Simulation summary

Within RPBE//r2SCAN+rVV10, the etch step (*N)2SiF2 + HF(g) + HF(g) → (*N)SiF3 + *NH + HF(g) (HF breaking the Si-N back bond, with a second HF as the proton's relay; once the site has reacted with 1 HF) on β-Si3N4(10-10) with 4.5 NH2 and 4.5 NH per nm² (1.32 nm² cell) (remark: r2SCAN+rVV10 missed its lab check on barriers; a higher saddle may lie on the way) is found to have a barrier height relative to the separated reactants of 0.93 eV and a backward barrier from the surface-bound products of 1.83 eV.
Within r2SCAN on r2SCAN+rVV10 geometries, the reaction Si-O + HCl → Si-Cl + H-O of one molecule with one Si-O bond in B- and P-doped silica glass with B:P:Si = 3:2:14 (simulated as Si$_{28}$B$_6$P$_4$O$_{75}$) (at one 1.6 Å bond picked as typical, with the attacked Si bonded to 4 O, and the leaving O to 2 Si at an angle of 138° to the bond) (remark: barely checked against measurements; the glass is a bond-switching model; probably about 0.2 eV too low, to judge by coupled cluster on molecules; the attacked bond doesn't fully break) is found to have a transition-state energy relative to the gas-phase molecule and pristine glass of 1.85 eV and a barrier height from the molecule's lowest-energy configuration adjacent to the bond of 2.00 eV.
The reaction Ge-Se + CH3OH → Ge-OCH3 + H-Se of one molecule with one Ge-Se bond in GeSe glass (at one 2.42 Å bond picked as typical, with the attacked Ge bonded to 3 Se and 1 Ge, and the leaving Se to 2 Ge at an angle of 93° to the bond) was studied in PBE0-D3(BJ) on r2SCAN+rVV10 geometries (remark: barely checked against measurements; a learned potential made the glass; probably about 0.2 eV too low, to judge by coupled cluster on molecules; leaves out any barrier to the bond's final parting; a higher saddle may lie on the way), where its transition-state energy relative to the gas-phase molecule and pristine glass equals 2.68 eV and its barrier height from the molecule's lowest-energy configuration adjacent to the bond equals 1.65 eV.
Within r2SCAN on r2SCAN+rVV10 geometries, the reaction Si-O + H2S → Si-SH + H-O of one molecule with one Si-O bond in methylated silica glass (SiCOH) with three Si atoms per methyl group (simulation cell Si$_{30}$C$_{10}$O$_{55}$H$_{30}$) (at one 1.62 Å bond picked as typical, with the attacked Si bonded to 4 O, and the leaving O to 2 Si at an angle of 137° to the bond) (remark: barely checked against measurements; the glass is a bond-switching model; probably about 0.2 eV too low, to judge by coupled cluster on molecules; the attacked bond doesn't fully break) is found to have a transition-state energy relative to the gas-phase molecule and pristine glass of 2.14 eV and a barrier height from the molecule's lowest-energy configuration adjacent to the bond of 1.95 eV.